Calculated properties

When the neutral H interstitial (H(i)) in AlSb in P3m1, No. 156 (biaxial ε∥ = +2.25% on (0001), 36 atoms/cell) is calculated with LDA, the largest shift of a host atom is 0.999 Å.